Calculations on the (110) surface of CaCu2GaF8 (space group C2/m) (ending in Cu over F) with r2SCAN meta-GGA yield a moment within spheres of topmost atoms (Cu) of 0.26 μB.
With r2SCAN meta-GGA, we obtain for the (20-1) surface of CaCrOTe2 (space group C2/m) (ending in half a plane of Cr over Te) a moment within spheres of topmost atoms (Cr) of 1.69 μB.
Calculations on the (001) surface of Sr3Mn2O7 (space group I4/mmm) (ending in O over Sr) with r2SCAN+U yield a moment within spheres of topmost atoms (Mn) of 2.53 μB.
Calculations on BaVS₃ (010) (space group #9) (outermost layer S, subsurface Ba) with r2SCAN meta-GGA yield a moment within spheres of topmost atoms (V) of 0.89 μB.
With r2SCAN meta-GGA, we obtain for the (10-11) surface of hexagonal MnPtGa (space group P63/mmc) (ending in half a plane of Mn over Ga) a moment within spheres of topmost atoms (Mn) of 4.13 μB.
With r2SCAN meta-GGA, we obtain for the (001) surface of V2Si (space group Pnma) (ending in V over Si) a moment within spheres of topmost atoms (V) of 1.21 μB.
Calculations on Cs₃Yb(SO₄)₃ (010) (space group #9) (outermost layer CsO, subsurface Cs) with r2SCAN meta-GGA yield a moment within spheres of topmost atoms (Yb) of 0.92 μB.
Calculations on Y₂In (0001) (space group #194) (outermost layer Y, subsurface Y₂In₂) with r2SCAN meta-GGA yield a moment within spheres of topmost atoms (Y) of 0.44 μB.
With r2SCAN meta-GGA, we obtain for U₂Co₂Al (100) (space group #127) (outermost layer half a plane of Al, subsurface Co) a moment within spheres of topmost atoms (U) of 1.87 μB.
With r2SCAN meta-GGA, we obtain for PuWC₂ (101) (space group #62) (outermost layer Pu, subsurface C) a moment within spheres of topmost atoms (Pu) of 4.36 μB.
With r2SCAN+U, we obtain for InWO₄ (331) (space group #65) (outermost layer O, subsurface InWO₂) a moment within spheres of topmost atoms (W) of 0.00 μB.
With r2SCAN meta-GGA, we obtain for CuV₃O₈ (001) (space group #2) (outermost layer half a plane of Cu, subsurface O) a moment within spheres of topmost atoms (Cu) of 0.01 μB and a moment within spheres of topmost atoms (V) of 0.03 μB.